First-principles data

Q: What does r2SCAN give for Ti3TaN4 (Pm-3m)?
A: The highest mode slope is 3.8 cm-1/GPa, the highest mode Gruneisen parameter is 2.10, the least Gruneisen parameter of modes from 50 cm-1 is 1.09 and the bulk modulus is 311 GPa.

Q: What does HSE06 give for Ba3CaF8 (I4/mmm)?
A: The electronic permittivity is 2.20, the refractive index is 1.48, the birefringence is 0.001, the reflectance below the gap is 0.038 and the electronic polarisability is 14.8 Å³ per formula unit.